At the PBEsol level, Cd2Si2SbAs3 (space group C2, #5) (temperature: 300) shows a PBEsol phonon thermal conductivity in the c direction at 300 K from the Boltzmann transport equation of 5.35 W/mK.
According to r²SCAN, Sr2RuNbO6 (space group I4/m, #87) has a spectral width of the transparent region above the lowest plasmon frequency of 0.97 eV, a width of the hyperbolic energy window of 0.00 eV, a chroma √(a*² + b*²) of 12, a CIE 1976 lightness (L*) of 58, a colour coordinate a* of 12 and a b* component in CIE L*a*b* color space of 4.
At the r²SCAN level, the (201) surface of CaPtGe (space group Pnma) shows a surface formation energy of 1.02 J/m2.
According to r²SCAN, Li2CdO2 (space group P-3m1) has a κ_lat along the a axis at 300 K from the phonon Boltzmann equation in r2SCAN of 7.16 W/mK, a κ_lat,b (300 K, BTE, r2SCAN) of 7.16 W/mK, a r2SCAN BTE lattice thermal conductivity along c at 300 K of 5.46 W/mK, a cutoff MFP giving half of the total lattice thermal conductivity at 300 K by the BTE with the r2SCAN meta-GGA of 32.5 nm, a Tr(κ_L)/3 of the isotopically pure material at 300 K (BTE, r2SCAN functional) of 6.68 W/mK and a four-phonon scattering rate of heat-carrying phonons normalized to their total rate at 300 K (Boltzmann equation, r2SCAN functional) of 7.1 %.
According to HSE06, Ba2CuUO6 (space group I4/m, #87) has an enthalpy of formation of -2.73 eV/atom.
At the r²SCAN level, KCu8As4 (space group I4/m, #87) shows a net magnetization of 0.00 μB per atom.
According to HSE06, on the structure from r2SCANh, mullite-type Bi2Ga4O9 has a high-frequency dielectric constant (HSE06) of 4.06.
At the r²SCAN level, Ba2HfS4 (space group I4/mmm, #139) shows an incompressibility of 61 GPa.
According to r²SCAN, the (0001) surface of Mg3Pd (space group P63/mmc, #194) has a surface formation energy of 0.86 J/m2.
According to r2SCAN+rVV10, Sr2Cu2CoO2Se2 (space group I4/mmm, #139) has a net magnetization of 0.00 μB per atom.
According to r²SCAN, MAB phase Mn2AlB2 has a calculated density of 5.49 g cm⁻³, a formation energy with respect to competing phases of -12 meV/atom, a cohesive energy of 4.88 eV/atom and a total DOS at the Fermi energy of 0.36 per eV per atom.
At the HSEsol level, Tl3NbSe4 (space group I-43m, #217) shows an enthalpy of formation of -0.62 eV/atom.
According to an independent-particle absorption spectrum (r2SCAN, shifted to G0W0's gap), Cd4BeSe5 (space group I-4, #82) has a theoretical maximum solar cell efficiency for a film 30 nm thick of 4.54 %, a calculated optical absorption edge minus bandgap of 0.03 eV, a Δn at 589 nm of 0.008 and an optical constant n at 589 nm of 2.64.
According to r²SCAN, Co4Ga3Ge (space group R3, #146) has a volume of 12.2 Å3/atom.
According to r²SCAN, NaZnAl (space group Pnma) has an enthalpy of formation of -0.02 eV/atom.
According to HSE06, MgBe2Te3 (space group Cc, #9) has a calculated electronic band gap of 2.79 eV.
At the HSE06 level, AuPO4 (space group C2/c, #15) shows a calculated electronic band gap of 3.64 eV.
According to Boltzmann equation in the hybrid HSE06, CuHg2AlTe4 (space group Pmn21) has an off-diagonal share of the lattice thermal conductivity at 300 K in an HSE06 BTE calculation of 5.58 %, a ratio of the largest to the smallest principal lattice thermal conductivity at 300 K calculated with the HSE06 hybrid functional of 1.47, a κ_L along the lowest-κ_L direction (HSE06, 300 K) of 1.14 W/mK, a HSE06 average phonon linewidth-to-frequency ratio at 300 K of 3.6 % and an average κ_L at 300 K (HSE06, BTE) of 1.43 W/mK.
According to r²SCAN, BiRhSe (space group P213, #198) has a calculated density of 10.19 g cm⁻³, a formation energy with respect to competing phases of -103 meV/atom and a cohesive energy of 3.89 eV/atom. As measured, it has a density of 10.47 g/cm³ (pyrite type, 298 K, ordered, X-ray density).
According to phonons at Γ and the response to a field (r2SCAN+rVV10), MgHgCd2Te4 (space group I-42m) has a total (electronic + ionic) dielectric constant passed to AMSET of 11.5 and an effective PO phonon energy ħω_PO of 15 meV.
According to Boltzmann equation in r2SCAN+U, NiC2O4 (space group P21/c, #14) (remark: without scattering by spins) has a κ_L,max/κ_L,min at 300 K from the r²SCAN+U phonon BTE of 2.59, a smallest principal value of the lattice thermal conductivity tensor at 300 K from the Boltzmann transport equation with r²SCAN+U of 5.07 W/mK and an average lattice thermal conductivity at 300 K (r2SCAN+U) of 8.10 W/mK.
At the r²SCAN level, the (10-1) surface of ZnMo2O7 (space group P21) (remark: perhaps lowered by a distortion) shows a surface formation energy of 0.23 J/m2.
At the r²SCAN level, the (010) surface of SnGeO4 (space group Cmmm, #65) shows a surface formation energy of 1.32 J/m2.
At the the Boltzmann equation for a metal (on r2SCAN's electron-phonon coupling, with PBEsol's spin-orbit correction) level, Hf4C3N (space group Pm-3m, #221) shows an electron λ_mfp (300 K, r2SCAN, any SOC correction applied) of 12.0 nm, a phonon contribution to the electrical resistivity at 300 K of 14.70 micro-ohm cm, a r2SCAN square-wire resistivity ρ (w = 8 nm, T = 300 K, any SOC correction included) of 27.2 micro-ohm cm, a Drude momentum relaxation time of electrons at 300 K in r2SCAN, with any spin-orbit coupling correction included of 13.3 fs, a resistivity anisotropy ρ_max/ρ_min (r2SCAN, with any spin-orbit correction) of 1.00 and an electrical resistivity due to phonon scattering at 300 K in the direction of highest conductivity (r²SCAN plus any spin-orbit coupling correction) of 14.70 micro-ohm cm.